DFT results

When W_Zn-doped Zn2SnO4 (P4122) at 12.5% site fraction, 3.1×10²¹ W/cm³ (neutral impurity under periodic boundary conditions, site surrounded by 6 O, site-symmetry group 2, cell held at the undoped r2SCAN lattice, without spin-orbit coupling) is calculated with LAK on r2SCAN geometries (remark: not checked against measurements), the total moment μ_tot per dopant is 3.02 Bohr magnetons, the magnetisation projected onto the W atom is 2.32 Bohr magnetons and the magnetic moment μNN on the neighbors of W is 0.17 Bohr magnetons.
We ran DD-PBE0 on HSE06 geometries on interstitial Li neighboring a Zn atom occupying a Ga lattice site (Li_i–Zn_Ga) in monoclinic Ga2O3 (charge +1, spin 1/2, on the Ga site with 4 O at a mean 1.84 Å, about C1 symmetry, nucleus: Li with 4 O at 1.74 to 2.12 Å, 1 Ga at 2.27 Å and 1 Zn at 2.27 Å, part of the defect, 3.55 Å from the atom with the most spin) and found that its isotropic HFCC of ⁷Li is -0.07 MHz, its lithium-7 axial hyperfine parameter (A∥ − a_iso)/2 is 0.48 MHz, its quadrupole coupling constant χ(⁷Li) is -0.32 MHz and its net spin within the atom's Voronoi cell is 0.000 electrons.
We ran DFT (r2SCAN) on WC (P-6m2, No. 187) (WC-type phase, uniaxially strained normal to (10-10), no Poisson relaxation) and found that its E_strain at tensile strain ε = 1.2% is 3.4 meV atom⁻¹, its E_strain at tensile strain ε = 3% is 20.4 meV atom⁻¹, its E_strain at tensile strain ε = 6% is 77.2 meV atom⁻¹, its E_strain at tensile strain ε = 9% is 163.6 meV atom⁻¹, its E_strain at tensile strain ε = 12% is 273.9 meV atom⁻¹ and its E_strain at tensile strain ε = 15% is 401.9 meV atom⁻¹.
When an O atom (bonded to 1 In and 2 Zn; 2.98 Å from the defect) at interstitial H (charge -1; as H on metal; nearest metals In at 1.8 Å, Zn at 1.9 Å, Ga at 2.7 Å, Zn at 2.8 Å and In at 3.6 Å) in a-In–Ga–Zn–O with cation ratio In:Ga:Zn = 2:1:2 is calculated with HSE06 on r2SCAN geometries (remark: such values missed their lab check; a learned potential made the glass; usually not the lowest form at this charge; includes a lasting rearrangement of the glass), the ¹⁷O C_Q is 5.67 MHz.
When a Nb atom occupying a Si lattice site (NbSi) in beta-Si3N4 (charge 0, spin 1/2, about Cs symmetry, nucleus: Nb with 5 N at 1.94 to 2.76 Å, part of the defect and with the most spin) is calculated with r2SCAN on HSE06 geometries (remark: transition-metal guests' couplings missed their lab check; much of the isotropic part may be the PAW potential's error; the PAW potential put a test molecule's isotropic part far off; the orbital term is left out, and may be large; in a test radical the isotropic part was over 25% off the all-electron value), the isotropic part of the ⁹³Nb hyperfine tensor is -210 MHz.
When gas-phase SeCl⁺ production via e⁻ + SeCl(NiPr2) → SeCl⁺ + NiPr2 + 2e⁻ is calculated with r2SCAN-D4//ωB97X-D3(BJ) (remark: not checked against measurements), the thermodynamic threshold (T = 0 K) is 11.42 eV.
When a Sn atom occupying a Bi lattice site (SnBi) in BiSbTe3 (P2/m, No. 10) (ordered compound, μi set to the pure elements) is calculated with hybrid DFT (HSE06) (remark: an unsure finite-size correction; not checked against measurements), the defect formation energy E^f for a mid-gap Fermi level is -0.01 eV, the favored charge state for the Fermi level at the gap center is -1 e and the formation energy at the VBM for charge state -1 is 0.31 eV.
When a Si atom (in Cl4Si2; bonded to 3 Cl and Si) of the adsorbed product of the step O-H* + O-Si(SiCl3)Cl2* → (O)2Si(SiCl3)Cl* + HCl (earlier: Si2Cl6 binds at O-H and loses Cl as HCl; SiCl3 = trichlorosilyl) on hydroxylated α-Al2O3(0001) termination with 15.3 μ-OH/nm² (coverage 0.73 × 10¹⁴ cm⁻²) is calculated with HSE06 ΔSCF on r2SCAN+rVV10 geometries (remark: its lab check passed, but had no case like this; the product may have lower forms), the Si 2p3/2 core-level binding energy (CLBE, from the surface's pre-adsorption vacuum level, aligned to one measured peak) is 107.16 eV.
When wurtzite AlN with Be on 4.17% of the cation sites and Ge on 4.17% of the cation sites (stress-free, one quasi-random Al44Be2Ge2N48 cell, uniform polarization reversal through the layered hexagonal structure) is calculated with r2SCAN+rVV10, the mean displacement of the anion sublattice relative to the cation sublattice is 1.178 Å and the effective charge per anion over the polarisation reversal path is -2.97 e.
We ran ωB97M-V/SMD//B3LYP-D4 on the aqueous oxidation of the Si-Si bond of SiHF2-SiH3 (a cluster model of silicon) by H2O2 with F⁻ (3 further explicit waters, etchant at 1 mol/L, its parts already together, multistep oxidation) (remark: this method missed its lab check) and found that its Gibbs free energy of the reactant complex relative to the separated reactants at 25 °C is 14.2 kJ/mol, its Gibbs energy change from the separated reactants to the first intermediate (adduct) at 25 °C is 7.1 kJ/mol, its Gibbs energy ΔG at 25 °C of transition state 2 (3 hydrogen transfers) referenced to infinitely separated reactants is 33.0 kJ/mol, its Gibbs free energy of the second intermediate (adduct) relative to the separated reactants at 25 °C is 3.7 kJ/mol, its Gibbs energy of the third transition state relative to the separated reactants (Si-O forms, Si-Si breaks, O-O breaks and 3 H transfers, 25 °C) is 40.7 kJ/mol and its relative free energy of the product complex (PC) at 25 °C, with the sum of the isolated reactants set to zero is -572.1 kJ/mol.
We ran rev-vdW-DF2 on Sc(CH3NC(CH3)NCH2)Cp2 adsorbed on Sc/Si-terminated ScSi(010) (axes c < a < b) (remark: an adsorbate's ring lies on the surface, and has nearly left its metal) and found that its net Bader charge of the adsorbate is -1.49 e and its adsorbate-induced work function change, one adsorbate per 1.6 nm² is -0.15 eV.
We ran DFT (r2SCAN) on an O atom (bonded to 3 In at 2.08 to 2.16 Å) in amorphous In-Zn oxide (In:Zn = 1:2) (defect-free, quenched sample 5) (remark: such values missed their lab check; a learned potential made the glass) and found that its ¹⁷O C_Q is 4.94 MHz and its asymmetry parameter of the nuclear quadrupole interaction is 0.23.
When interstitial Ga (Ga_i) in TiTaN2 (I4_1/amd, No. 141) (chemically ordered alloy) is calculated with DFT (r2SCAN) (remark: not checked against measurements; it pushes an atom of N off its site), the Ga defect formation energy (reference: elemental bulk Ga) is 9.03 eV.
When a shorted capacitor of wurtzite ZnO (0001) between Ti-ended TiN(111) electrodes (8 cation planes thick, rock-salt TiN strained to fit the film, single domain) is calculated with PBEsol on r2SCAN+rVV10 geometries (remark: the same calculation in r2SCAN+rVV10 missed its lab check; an interface reacted; sensitive to the k-mesh; carriers spilled into the film in r2SCAN+rVV10, so barriers and fields reflect a pinned band edge, not the interface; includes any change in the interface's bonding), the change in electron barrier height on polarisation reversal (pointing away from the electrode minus towards it) is -0.43 eV.
When a Ti atom occupying a Hf lattice site neighboring a Sc atom occupying a Hf lattice site (TiHf–ScHf) in baddeleyite-type HfO2 (charge 0, spin 1/2, about C1 symmetry, nucleus: O with 3 Hf at 2.05 to 2.20 Å, 2.6 Å from the atom with the most spin) is calculated with DD-PBE0 on HSE06 geometries (remark: a lower, rearranged state exists), the isotropic hyperfine parameter a for ¹⁷O is -16.6 MHz, the ¹⁷O dipolar hyperfine coupling T (A∥ = a_iso + 2T) is -15.8 MHz, the quadrupolar coupling constant χ of oxygen-17 is -2.02 MHz and the net spin within the atom's Voronoi cell is 0.092 electrons.
We ran ωB97M-V/SMD//B3LYP-D4 on the aqueous cleavage of the Si-Si bond of Si(SiH3)F2-SiH3 (a cluster model of silicon) by HF2⁻ (no further explicit waters, etchant at 1 mol/L, associative path) (remark: this method missed its lab check; no saddle was found, so a constrained structure stands in for it; with so few waters the separated reactants lie too high, so the etchant seems too reactive) and found that its electronic energy of the first saddle point (Si–F bond formation) measured from the separated reactants is -21.9 kJ/mol.
We ran optB86b-vdW on r2SCAN geometries on interstitial Fe (Fe_i) in WSi2 (I4/mmm, No. 139) (remark: not checked against measurements; may not be converged with the cell's size) and found that its Fe defect formation energy (reference: elemental bulk Fe) is 2.97 eV.
When the reaction O(g) → O(surface) on O adsorbed on clean Au(111), coverage 6.9 nm⁻² (A = 0.87 nm² per surface cell) is calculated with RPBE//r2SCAN+rVV10 (remark: r2SCAN+rVV10 missed its lab check; a rebuilt layer, which a real surface needn't reach), the mean energy of reaction for building up this coverage from zero is -2.64 eV.
We ran ωB97M-V//r2SCAN+rVV10 on hexafluoroacetylacetone (enol) adsorbed on hydroxylated wurtzite ZnO(0001), with 5.6 bridging OH per nm² (molecular adsorption, coverage 0.92 nm⁻²) (remark: not checked against measurements; the slab has an unscreened polarization field; a bond of the surface opens) and found that its E_slab+ads − E_slab − E_ads,free is -2.63 eV.
We ran ωB97M-V//ωB97X-D3(BJ) on the gas-phase dissociation Ti(NH2)2(NMe2)⁺ → Ti(NH2)2 + NMe2⁺ (rearranged) (remark: not checked against measurements) and found that its dissociation energy at 0 K is 3.13 eV.
We ran LAK with a full core hole on r2SCAN geometries on an O atom (neighbours Ga at 1.87 Å (which has 4 O), Ga at 1.95 Å (4 O), Ga at 1.97 Å (5 O), In at 2.44 Å (6 O)) in amorphous indium-gallium oxide (2:1 In:Ga) (pristine, quenched model 7, 1 eV broadening, energies calibrated against the measured ZnO peak) (remark: not checked against measurements; a learned potential made the glass) and found that its O K-edge absorption cross section at the 1st of 2 peaks is 0.98 Mb and its O K-edge XANES peak height (absolute cross section, 2nd of 2 peaks) is 1.17 Mb.
We ran PBEsol on HSE06 geometries on interstitial Co (Co_i) in diamond-cubic Ge (at the measured lattice, charge +1, spin 1, about Td symmetry, nucleus: Co with 10 Ge at 2.52 to 2.85 Å, part of the defect and with the most spin) (remark: not checked against measurements) and found that its cobalt-59 electric quadrupole coupling constant eQV_zz/h is 0.00 MHz.
When a Cl atom (bonded to Mo, and to Zr of the surface; Cl-Mo 2.59 Å, Cl-surface Zr 2.68 Å) of intact adsorbed MoOCl4 on bare monoclinic ZrO2(-111) (coverage 0.75 per nm²) is calculated with PBEsol ΔSCF on r2SCAN+rVV10 geometries (remark: its lab check passed, but had no case like this; partly dissociated, with a bond stretched by over 18%), the Cl 2p3/2 core-level binding energy (CLBE, from the surface's pre-adsorption vacuum level, aligned to one measured peak) is 203.60 eV.
When P on In's site next to Sn on In's site in zinc-blende InP (F-43m) (in its lowest form at each charge) is calculated with DD-r2SCAN (remark: the pair may not be bound), the min eig(Pij), elastic dipole tensor, q = +2, EF − E_VBM = 0 (positive for expansion) is -6.6 eV, the intermediate principal value of the elastic dipole tensor (positive = expansive) for charge state +2, Fermi level at the VBM is -6.2 eV and the P1 in the +2 charge state for EF = Ev (elastic dipole principal values ordered P1 ≥ P2 ≥ P3, positive for dilatation of the crystal) is 3.3 eV.
When the reaction O-Si(SiCl3)Cl2* + Me2NNH2 → O-Si(SiCl3)Cl(NHNMe2)* + HCl (co-reactant's ligand exchange; following O-H* + Si2Cl6 → O-Si(SiCl3)Cl2* + HCl; the grafted Si is bonded to one O of the surface; SiCl3 = trichlorosilyl) on α-cristobalite SiO2(101) with a single-silanol density of 4.9 nm⁻² (lateral cell size 1.63 nm²) is calculated with HSE06-D3(BJ)//r2SCAN+rVV10 (remark: r2SCAN+rVV10 missed its lab check on barriers; a higher saddle may lie on the way; no saddle was found), the reaction barrier with respect to the adsorbed initial state is 0.92 eV.
We ran rev-vdW-DF2 on the reaction MoF5* + Si* → MoF4* + SiF* on Si-terminated Mo3Si(110) precovered with 8.9 Si per nm² (1.35 nm² cell) (remark: this method missed its lab check on clean surfaces' barriers; the clean surface's value is doubtful; only an estimate, as no saddle converged) and found that its change in transition-state energy from the clean surface, with both energies relative to the gas is 0.90 eV.
When the reaction C2H4* → CH2CH* + H* on Ir(100) is calculated with RPBE//rev-vdW-DF2, the ETS − EIS, with the adsorbed reactant as initial state is 0.47 eV and the ETS − E(gas-phase reactant) is -0.45 eV.
When the reaction RuCl4* + Si* → RuCl3* + SiCl* on Ru(0001) precovered with 11.8 Si per nm² (1.02 nm² cell) is calculated with r2SCAN+rVV10//rev-vdW-DF2 (remark: the same calculation in rev-vdW-DF2 missed its lab check on clean surfaces' barriers; the layer has a lower arrangement that the search missed; the barrier may be too high, as the path starts above the reactants' lowest state; the surface itself rearranges; a lower path, on which other bonds change too, may exist; only an estimate, as no saddle converged), the change in transition-state energy from the clean surface, with both energies relative to the gas is 1.73 eV.
We ran DFT (r2SCAN) on B on Al's site next to a vacancy of Al in wurtzite AlN (P63mc) (charge -1, C1 symmetry, atom: the defect's B, with 4 N as neighbours) and found that its highest local vibrational mode (LVM) frequency with only this atom allowed to move is 704 cm⁻¹, its Einstein-oscillator wavenumber ν̃_E for one atom vibrating along its second-stiffest axis in an otherwise rigid lattice is 624 cm⁻¹ and its lowest principal Einstein frequency of the atom with the rest of the lattice held fixed is 556 cm⁻¹.
When the 48 In atoms in amorphous indium-zinc oxide (2:1 In:Zn) (melt-quench model no. 3, without defects) is calculated with DFT (r2SCAN) (remark: such values missed their lab check, which had only other elements; a learned potential made the glass), the all-site mean magnitude of C_Q (e²qQ/h) for ¹¹⁵In is 200 MHz, the mean absolute value of C_Q (e²qQ/h) for ¹¹⁵In in the 23 InO5 polyhedra is 226 MHz and the mean absolute value of C_Q (e²qQ/h) for ¹¹⁵In in the 24 InO6 polyhedra is 172 MHz.
When Ca on Ga's site next to interstitial F in wurtzite GaN (P63mc) (charge -1, spin 1/2, about C1 symmetry, nucleus: Ga with 4 N at 1.93 to 1.97 Å, 1.97 Å from the atom with the most spin) is calculated with hybrid DFT (HSE06) (remark: the isotropic part lacks core polarization), the A_iso(⁶⁹Ga) is -77.8 MHz and the anisotropic part (A∥ − a_iso)/2 of the ⁶⁹Ga hyperfine interaction is -2.04 MHz.
We ran ωB97X-D3(BJ) on the first-order saddle point on the gas-phase protolysis pathway from Al(CH3)F2 + HF to AlF3 + CH4 (on the singlet potential energy surface) and found that its length of the breaking Al–C bond is 2.03 Å, its breaking-bond Al-C MBO is 0.85, its length of the breaking H–F bond is 1.07 Å, its breaking-bond H-F MBO is 0.57, its Al-F distance (forming bond) is 1.89 Å and its MBO(Al···F) for the bond being formed is 0.52.